DFT results

amorphous In80Hf20 oxide | r2SCAN (remark: a learned potential made the glass) | static dielectric constant: 17.2
amorphous tin silicon tungsten oxide (Si/(Sn+Si+W) = 0.25, W/(Sn+Si+W) = 0.08) | r2SCAN (remark: a learned potential made the glass) | static dielectric constant: 12.3
amorphous hafnium aluminum oxide (Al/(Hf+Al) = 0.43) | r2SCAN (remark: a learned potential made the glass) | static dielectric constant: 15.3
amorphous aluminum zirconium hafnium oxide (Zr/(Al+Zr+Hf) = 0.19, Hf/(Al+Zr+Hf) = 0.17) | r2SCAN (remark: a learned potential made the glass) | static dielectric constant: 14.0